Simulation summary

With DFT (PBEsol), we obtain for the band of the bend of OH bonded to Si (one mode per cell) at the reacting site after the step O-HfCl3* + H2S → O-HfCl2(SH)* + HCl (earlier: HfCl4 binds at O-H and loses Cl as HCl) on alpha-cristobalite SiO₂ (101) surface carrying 4.9 × 10¹⁴ single silanols/cm² (lateral cell size 1.6 nm²) (remark: not checked against measurements; the product may have lower forms) an IIR per cell (E ⊥ surface) of 23 km/mol.
With r2SCAN+rVV10, we obtain for the etch reaction LiF(s) + CO(g) → LiF(CO)(g) of solid LiF (space group Fm-3m) an overall reaction energy per atom removed of 2.62 eV.